1. wurtzite Ga<sub>0.67</sub>Sc<sub>0.33</sub>N(0001) capacitor with N-terminated WN(0001) electrodes under short-circuit boundary conditions, 8 cation planes thick, ordered alloy with zigzag chains of the rarer cation, NiAs-type WN strained to fit the film, abrupt single-domain model, at the interface that the polarization points toward: r2SCAN+rVV10 (remark: not checked against measurements; an electrode reconstructed) density of atomic contacts across the interface between film-side Sc and electrode-side W 3.5 per nm², minimum distance between Sc in the film and W in the electrode 3.00 Å, mean contact distance d(Sc_film–W_electrode) 3.00 Å
2. bond scission of adsorbed C<sub>2</sub>H<sub>4</sub> that gives CH<sub>2</sub>CH* and H* on ruthenium (0001): r2SCAN+rVV10//rev-vdW-DF2 (remark: the same calculation in rev-vdW-DF2 missed its lab check) energy barrier for the surface reaction from the adsorbed initial state 0.28 eV, TS energy vs. gas-phase reactant -1.44 eV
3. Al_Ti in a stack of (010)-oriented m-HfO<sub>2</sub> between (001)-oriented TiN electrodes, interface 1, electrode-side interfacial plane, coordination 5 N + 1 O, 9.4×10^13 cm^-2: PBEsol (remark: one site in one model; not checked against measurements) formation enthalpy at the electrode's Fermi energy, relative to fcc Al and hcp Ti metals 1.60 eV
4. homogeneous gas-phase protolytic reaction between RuOF<sub>4</sub> and HCl producing RuOClF<sub>3</sub> and HF: PBE0-D3(BJ)//ωB97X-D3(BJ) (remark: the same calculation in ωB97M-V missed its lab check on transition metals' reaction enthalpies) heat of reaction ΔH at 298 K -42.9 kJ/mol